Simulation summary

DFT-r2SCAN predicts that ordered B-for-Al substitution (1 per 4 Al sites) in aluminum nitride in P6_3mc (wurtzite phase, neutral Al3BN4 cell with P3m1 symmetry, B ordered in complete (0001) layers, under uniaxial tensile stress along [0001]) (remark: on a k-mesh that may miss the band edges) has a theoretical Eg at a tensile strain of 12.5% (highest filled to lowest empty state, 0 if the impurity supplies carriers) of 3.24 eV, a theoretical Eg at a tensile strain of 15% (highest filled to lowest empty state, 0 if the impurity supplies carriers) of 2.83 eV, a theoretical Eg at a tensile strain of 17.5% (highest filled to lowest empty state, 0 if the impurity supplies carriers) of 2.55 eV and a theoretical Eg at a tensile strain of 20% (highest filled to lowest empty state, 0 if the impurity supplies carriers) of 2.34 eV.
DFT-r2SCAN predicts that silicon carbide in P6_3mc (4H structure, (11-22)[11-2-3] shear strain applied, other strain components free to relax) (remark: on a k-mesh that may miss the band edges) has a theoretical band gap at 17.5% shear strain of 0.91 eV, a theoretical band gap at 21% shear strain of 0.45 eV, a theoretical band gap at 24.5% shear strain of 0.00 eV, a theoretical band gap at 28% shear strain of 0.00 eV, a theoretical band gap at 29.8% shear strain of 0.00 eV and a theoretical band gap at 31.5% shear strain of 0.00 eV.
DFT-r2SCAN predicts that decohesion between adjacent (11-20) planes in gallium nitride in P6_3mc (wurtzite phase, interplanar distance 1.59 Å at the cut, each surface terminated by Ga and N) (remark: on a k-mesh that may miss the band edges) has a theoretical energy gap Eg after rigid separation to a large distance of 1.52 eV.
DFT-HSE06 predicts that the Σ51 (117)[1-10] symmetric tilt grain boundary in diamond-cubic Ge (remark: from thin grains and few k-points, so it can be tenths of an eV off; may depend on the cell's size) has a theoretical band-gap energy of 0.83 eV, an EHO − E_VBM(bulk) of -0.28 eV and a lowest unoccupied level relative to the bulk CBM of -0.16 eV.
DFT-r2SCAN predicts that decohesion between adjacent (110) planes in zinc sulfide in F-43m (interlayer spacing 1.91 Å at the cut, mixed Zn/S termination on both faces) (remark: on a k-mesh that may miss the band edges) has a theoretical energy gap Eg after rigid separation to a large distance of 2.16 eV.
DFT-PBEsol predicts that the twin boundary on the (101) plane of β-Ga2O3 (remark: from thin grains and few k-points, so it can be tenths of an eV off) has a theoretical band-gap energy of 2.13 eV.
HSE06 on r2SCAN geometries gives ordered Ge-for-Si substitution (1 per 32 Si sites) in silicon in Fd-3m (cell formula Si31Ge, SG I-43m, charge 0, shear plane (111), shear direction [11-2], other σij = 0) (remark: on a coarse k-mesh that may miss the band edges) a HOMO–LUMO gap at the maximum r2SCAN stress (zero if the dopant introduces carriers) of 0.00 eV.
DFT-r2SCAN gives silicon nitride in P6_3/m (β-Si3N4-type lattice, equal triaxial tensile stresses) (remark: on a k-mesh that may miss the band edges) a theoretical band-gap energy at a mean linear strain of 0% of 4.99 eV, a theoretical band-gap energy at a mean linear strain of 0.8% of 4.90 eV, a theoretical band-gap energy at a mean linear strain of 2% of 4.76 eV, a theoretical band-gap energy at a mean linear strain of 4% of 4.18 eV, a theoretical band-gap energy at a mean linear strain of 6% of 3.50 eV and a theoretical band-gap energy at a mean linear strain of 8% of 2.82 eV.
DFT-r2SCAN gives silica in P3_121 (α-quartz structure, (10-11)[-12-10] shear, all other stress components relaxed) (remark: the indices depend on the axes' setting, which may be turned 180° about c from the usual one; on a coarse k-mesh that may miss the band edges) a bandgap at the r2SCAN peak stress of 4.65 eV.
DFT-r2SCAN predicts that gallium arsenide in F-43m ((111)[11-2] shear loading, all other σij = 0) (remark: on a k-mesh that may miss the band edges) has a theoretical band gap at 38.5% shear strain of 0.00 eV, a theoretical band gap at 42% shear strain of 0.00 eV and a theoretical band gap at 45.5% shear strain of 0.00 eV.
HSE06 on r2SCAN geometries gives magnesium oxide in Fm-3m ((110)[1-10] shear loading, all other σij = 0) (remark: past the first instability in r2SCAN; on a coarse k-mesh that may miss the band edges) a bandgap at the r2SCAN peak stress of 5.23 eV.
DFT-HSE06 gives the (310) twin boundary in monoclinic HfO2 (remark: from thin grains and few k-points, so it can be tenths of an eV off; the two grains' band edges are offset, which narrows the gap; a lower structure may exist) a theoretical band-gap energy of 4.95 eV, an EHO − E_VBM(bulk) of 0.59 eV and a lowest unoccupied level relative to the bulk CBM of -0.08 eV.
DFT-r2SCAN gives strontium titanate in Pm-3m (cubic perovskite, (110)[001] shear, remaining stress components relaxed) (remark: in r2SCAN the structure is unstable, or nearly so, even before it's strained; on a k-mesh that may miss the band edges) a theoretical band gap at 0% shear strain of 2.25 eV, a theoretical band gap at 1.4% shear strain of 2.22 eV, a theoretical band gap at 3.5% shear strain of 2.16 eV, a theoretical band gap at 7% shear strain of 2.04 eV, a theoretical band gap at 10.5% shear strain of 1.91 eV and a theoretical band gap at 14% shear strain of 1.74 eV.
HSE06 on r2SCAN geometries gives alumina in R-3c (corundum phase, [2-1-10] compression, transverse and shear stresses relaxed) (remark: on a coarse k-mesh that may miss the band edges) a bandgap at the r2SCAN peak stress of 7.60 eV.
PBEsol on rescaled r2SCAN geometries gives an isolated 0.18 nm thick (010) slab of titanium monosilicide in Pnma (1 ML thick) (remark: partly reconstructed from the ideal cut; functionals differ widely on its moments) a theoretical bandgap of 0.16 eV.
HSE06 on r2SCAN geometries gives calcium fluoride in Fm-3m (cubic fluorite phase, [100] tensile loading, zero lateral and shear stresses) (remark: past the first instability in r2SCAN; on a coarse k-mesh that may miss the band edges) a bandgap at the r2SCAN peak stress of 4.09 eV.
DFT-r2SCAN gives decohesion between adjacent (110) planes in magnesium fluoride in P4_2/mnm (rutile phase, fluorine termination on both faces, cut through a 0.69 Å interlayer gap) (remark: on a k-mesh that may miss the band edges) a theoretical band-gap energy at an unrelaxed cleavage opening of 1.05 Å of 6.81 eV, a theoretical band-gap energy at an unrelaxed cleavage opening of 1.4 Å of 6.45 eV, a theoretical band-gap energy at an unrelaxed cleavage opening of 1.9 Å of 6.15 eV, a theoretical band-gap energy at an unrelaxed cleavage opening of 2.6 Å of 6.00 eV and a theoretical band-gap energy at an unrelaxed cleavage opening of 3.6 Å of 5.98 eV.
DFT-r2SCAN gives the Σ21 (4-21)[11-2] symmetric tilt grain boundary in diamond-cubic C (remark: from thin grains and few k-points, so it can be tenths of an eV off; the cell has a built-in field) a theoretical band-gap energy of 4.40 eV.
DFT-HSE06 gives the (212) twin boundary in rutile SnO2 (remark: from thin grains and few k-points, so it can be tenths of an eV off; the two grains' band edges are offset, which narrows the gap) a theoretical band-gap energy of 2.77 eV, an EHO − E_VBM(bulk) of -0.05 eV and a lowest unoccupied level relative to the bulk CBM of -0.03 eV.
HSE06 on r2SCAN geometries predicts that indium phosphide in F-43m (under uniaxial compression along [110], all other stress components relaxed) (remark: past the first instability in r2SCAN; on a coarse k-mesh that may miss the band edges) has a bandgap at the r2SCAN peak stress of 0.00 eV.